- hydroxylated hexagonal La2O3(0001), with 10.0 OH per nm², B atom (in B2H6; bonded to 4 H) of reacted B2H6 (rearranged), coverage 0.83 per nm²: HSE06 ΔSCF on r2SCAN+rVV10 geometries (remark: its lab check passed, but had no case like this; one of several forms of this termination; the surface is metastable, as it has a lower form; other products may be lower; a little less sure, as it converged slowly) E_B(B 1s) (adsorbate-free surface E_vac = 0, calibrated to one experimental line) 191.94 eV